In3CuNiPdY3 in P-6, no. 174 by WC → density of states N(E) averaged over approximately EF ± 0.2 eV 0.745 states/eV per atom